[DFT (r2SCAN)] strontium lutetium zirconium nitride (SrLu3Zr8N12) [P2/m, No. 10]: modulus of elasticity in shear = 157 GPa, elastic modulus = 382 GPa